1. Ni₂Si (nickel silicide) (Pnma, orthorhombic), migration of the Ar interstitial, Ar on the Si site with that Si atom displaced, slowest direction, along [001]: r²SCAN+rVV10 + harmonic transition-state theory on rescaled r²SCAN geometries and vibrations (remark: not checked against measurements; the whole cell distorts with the interstitial, so it may depend much on the cell's size; the small cell strains the interstitial, raising its energy; the small cell strains the saddle, raising its energy; one hop wasn't confirmed by a DFT saddle, so a barrier may be higher; a lower path may have been missed; most of the impurity would be trapped at vacancies, so a measured diffusivity would be lower; reaching this path from the most stable site may cost more) log₁₀[D(100 °C)/(m² s⁻¹)] -21.1, log₁₀[D(400 °C)/(m² s⁻¹)] -14.9, log₁₀[D(800 °C)/(m² s⁻¹)] -12.0, diffusion activation energy Q (from the slope of the Arrhenius plot at 400 °C) 1.03 eV, log₁₀[D₀/(m² s⁻¹)] at 400 °C -7.2